DFT results

Q: What does RPA@r²SCAN give for Ca4SeSF4 (Cmmm)?
A: The energy of mixing from Ca2SeF2 and Ca2SF2 in the I4/mmm structure is 1.994 meV/atom.